Computed values

HSE predicts that AgZn2GaSe4 (space group I-42m) has a calculated band gap of 1.8 eV.
HSE predicts that Zn2HfO4 (space group C2/m) has a calculated band gap of 4.6 eV.
HSE gives As2S5 (space group Fdd2) a calculated band gap of 2.7 eV. In experiments on As2S5 (amorphous), the optical gap is 2.2 eV (optical absorption edge).
HSE predicts that beta-SnB4O7 has a calculated band gap of 4.8 eV.
HSE gives antiperovskite Li3OCl a calculated band gap of 6.4 eV.
HSE gives Co2Te3O8 (space group C2/c) a calculated band gap of 4.2 eV.
r²SCAN predicts that ScCo3B2 (space group P6/mmm) has a calculated band gap of 0.0 eV.
HSEsol predicts that Zn3In2Te6 (space group R3) has a calculated band gap of 1.6 eV.